First-principles data

compound  symmetry  functional  Mg quadrupolar coupling constant C$_{Q}$ (absolute value) [MHz]  highest nuclear quadrupole resonance frequency of magnesium [MHz]  V$_{zz}$ at the Sn nucleus [×10²¹ V/m²]  quadrupole asymmetry parameter for tin
ScMgSn4  I4/mcm  r²SCAN  2.07  0.621  11.6  0.12